We ran PBEsol on a zinc dopant on a gallium site (Zn(Ga)) (next to 4 As) in trigonal GaInPAs [No. 156] (1-in-9 replacement) (remark: doubtful) and found that its substitution energy E_sub is 0.67 eV.

We ran PBE on a sulfur dopant on a phosphorus site (S(P)) (site 1 of 4) in rhombohedral Al5P4As [No. 160] (1-in-12 replacement) (remark: doubtful) and found that its substitution energy E_sub is 0.51 eV.

We ran r²SCAN+D3(BJ)-ATM on a titanium dopant on an yttrium site (Ti(Y)) (site 3 of 4) in orthorhombic yttrium indium nitride (YInN2) [No. 44] (1-in-8 replacement) (remark: doubtful: it includes the strain energy of another functional's geometry) and found that its substitution energy E_sub is 1.20 eV.

When an iodine dopant on a bromine site (I(Br)) in CaCl2-type CaBr2 [No. 58] (1-in-16 replacement) is calculated with SevenNet-0 (machine-learned potential), the substitution energy E_sub is 0.69 eV.

We ran SevenNet-0 (machine-learned potential) on a fluorine dopant on a nitrogen site (F(N)) in hexagonal hafnium nitride (HfN) [No. 194] (-3% biaxial strain in the (0001) plane, 1/18 doping) and found that its substitution energy E_sub is 0.25 eV.

When an arsenic dopant on a sulfur site (As(S)) in tetragonal Na2Cs2TeS [No. 99] (1-in-4 replacement) is calculated with PBE, the substitution energy E_sub is 2.56 eV.

When Ti substituting for Hf in HfZr2S6 [P-3m1] (1 in 4) is calculated with PBEsol (remark: doubtful: it includes the strain energy of another functional's geometry), the substitution energy E_sub is 0.93 eV.

We ran WC on a germanium dopant on a phosphorus site (Ge(P)) in tetragonal aluminum gallium phosphide (AlGa3P4) [No. 111] (+2.4% biaxial strain in the (001) plane, 1/16 doping) (remark: doubtful: it includes the strain energy of another functional's geometry) and found that its substitution energy E_sub is 1.71 eV.

We ran RPBE on a boron dopant on a carbon site (B(C)) in trigonal Si2CGe [No. 156] (1-in-9 replacement) (remark: doubtful: it includes the strain energy of another functional's geometry) and found that its substitution energy E_sub is -1.60 eV.

When Cd substituting for Cu in Cu2ZnGeTe4 [I-42m] (1 in 8) is calculated with MACE-MPA-0 (machine-learned potential), the substitution energy E_sub is -0.31 eV.

When a tin dopant on a molybdenum site (Sn(Mo)) (site 2 of 4) in trigonal Mo4STe7 [No. 156] (1-in-12 replacement) is calculated with PET-OMat-S (machine-learned potential) (remark: doubtful: it includes the strain energy of another functional's geometry), the substitution energy E_sub is 2.49 eV.

We ran PBE+D3 on a germanium dopant on an indium site (Ge(In)) in β-InSe (1-in-16 replacement) (remark: doubtful: it includes the strain energy of another functional's geometry) and found that its substitution energy E_sub is 1.21 eV.

We ran r2SCAN on an antimony dopant on a germanium site (Sb(Ge)) (site 2 of 2) in monoclinic GeSi6 [No. 8] (1-in-6 replacement) and found that its substitution energy E_sub is 1.26 eV.

We ran LDA on Sn substituting for Al in AgAlO2 [P63/mmc] (1 in 8) (remark: doubtful: it includes the strain energy of another functional's geometry) and found that its substitution energy E_sub is 5.98 eV.

We ran vdW-DF on a tantalum dopant on a hafnium site (Ta(Hf)) in trigonal ZrHfS3Te [No. 156] (1-in-4 replacement) (remark: doubtful: it includes the strain energy of another functional's geometry) and found that its substitution energy E_sub is 2.48 eV.

When Ag substituting for Au in AuSb2 [Pa-3] (1 in 8) is calculated with SevenNet-l3i5 (machine-learned potential), the substitution energy E_sub is 0.51 eV.

We ran r²SCAN+rVV10 on an antimony dopant on a cadmium site (Sb(Cd)) in orthorhombic magnesium cadmium zinc oxide (MgCdZnO3) [No. 44] (1-in-5 replacement) (remark: doubtful: it includes the strain energy of another functional's geometry) and found that its substitution energy E_sub is 1.62 eV.

We ran r²SCAN+rVV10 on Hf substituting for W in WMoO4 [P-6m2] (1 in 4) (remark: doubtful: it includes the strain energy of another functional's geometry) and found that its substitution energy E_sub is -1.47 eV.

When a niobium dopant on a molybdenum site (Nb(Mo)) in orthorhombic tungsten molybdenum silicide (W2MoSi6) [No. 21] (1-in-4 replacement) is calculated with r²SCAN+SOC, the substitution energy E_sub is -0.32 eV.

When a gallium dopant on an aluminum site (Ga(Al)) (site 4 of 5) in trigonal WMoAl10 intermetallic [No. 149] (1-in-30 replacement) is calculated with PBE, the substitution energy E_sub is 0.38 eV.

We ran MACE-MPA-0 (machine-learned potential) on an antimony dopant on a tellurium site (Sb(Te)) (site 1 of 4) in monoclinic SnGe4SeTe4 [No. 8] (1-in-12 replacement) and found that its substitution energy E_sub is 0.68 eV.

We ran PBEsol on a tantalum dopant on a hafnium site (Ta(Hf)) in orthorhombic perovskite HfSrO3 [No. 62] (1-in-8 replacement) and found that its substitution energy E_sub is 2.79 eV.

We ran PBEsol on a zinc dopant on a cadmium site (Zn(Cd)) in rhombohedral CdCs2Se2O6 [No. 166] (1-in-4 replacement) and found that its substitution energy E_sub is -0.12 eV.

We ran PBEsol on a cadmium dopant on an aluminum site (Cd(Al)) (next to 4 Cu and 4 Ir) in tetragonal IrCoCuAl3 intermetallic [No. 99] (1-in-12 replacement) and found that its substitution energy E_sub is 1.55 eV.

When a gold dopant on a zinc site (Au(Zn)) in chalcopyrite SnZnP2 (1-in-8 replacement) is calculated with PBE+D3 (remark: doubtful: it includes the strain energy of another functional's geometry), the substitution energy E_sub is 1.13 eV.

We ran MACE-MPA-0 (machine-learned potential) on Zn substituting for Al in W2AlGaB2 [C2] (1 in 5) and found that its substitution energy E_sub is 0.39 eV.

When a lead dopant on a copper site (Pb(Cu)) (site 1 of 2) in tetragonal copper indium gallium selenide (Cu2InGaSe4) [No. 82] (1-in-8 replacement) is calculated with PET-OMAD-S (machine-learned potential), the substitution energy E_sub is 1.05 eV.

We ran r2SCAN on an arsenic dopant on a silicon site (As(Si)) (site 1 of 5) in monoclinic Si5C [No. 12] (1-in-20 replacement) (remark: doubtful: it includes the strain energy of another functional's geometry) and found that its substitution energy E_sub is 0.13 eV.

We ran PBEsol on a titanium dopant on a hafnium site (Ti(Hf)) (site 3 of 5) in monoclinic VHf5C2N4 [No. 8] (1-in-15 replacement) (remark: doubtful) and found that its substitution energy E_sub is 0.19 eV.

We ran r²SCAN+SOC on an aluminum dopant on a germanium site (Al(Ge)) in triclinic MoW2GeSi5 [No. 1] (1-in-4 replacement) (remark: doubtful: it includes the strain energy of another functional's geometry) and found that its substitution energy E_sub is -0.78 eV.

When a tantalum dopant on a molybdenum site (Ta(Mo)) in orthorhombic molybdenum chromium silicide (MoCr2Si6) [No. 21] (1-in-4 replacement) is calculated with PBE, the substitution energy E_sub is 0.41 eV.

We ran optB88-vdW on an antimony dopant on a tellurium site (Sb(Te)) in 2H-MoTe2 [No. 194] (1-in-16 replacement) (remark: doubtful: it includes the strain energy of another functional's geometry) and found that its substitution energy E_sub is 1.13 eV.